DFT results

RhCrGaO₆ (#102) by r2SCAN -> elastic constant (C11) 276 GPa, elastic constant (C12) 217 GPa, elastic constant (C13) 164 GPa, elastic constant (C33) 472 GPa, elastic constant (C44) 116 GPa, elastic constant (C66) 207 GPa
Zn₂PtZr (#63) by r2SCAN -> quadrupole coupling size (Zn) 8.31 MHz, highest NQR line (Zn) 2.30 MHz
Ca2NiH4 (C2/c) by HSE06 -> theoretical least direct gap 2.23 eV, theoretical band gap with spin-orbit coupling 2.13 eV
WSb₂S (#12) by HSE06 -> theoretical band gap 0.00 eV
RhYBN (#129) by r2SCAN -> quadrupole coupling size (B) 1.13 MHz, highest NQR line (B) 0.566 MHz, field gradient Vzz (N) -1.24 ×10²¹ V/m², field gradient's asymmetry (N) 0.00, quadrupole coupling size (N) 0.612 MHz, highest NQR line (N) 0.459 MHz
MnMgO₂ (#166) by GW (G0W0@r2SCAN) -> theoretical least direct gap 3.90 eV, theoretical band gap with spin-orbit coupling 3.90 eV, quasiparticle weight at valence top 0.75, quasiparticle weight at conduction bottom 0.82
Nb₂PuO₈ (#12) by r2SCAN+U -> other spins edge below the valence band top 0.21 eV, other spins edge above the conduction band bottom 0.38 eV
C₅H₇N₃O₂ (#2) by r2SCAN+rVV10 -> gap slope with pressure -136 meV/GPa, theoretical gap slope with log volume 2.08 eV, theoretical least direct gap slope with log volume 1.69 eV, hydrostatic bulk modulus 15.3 GPa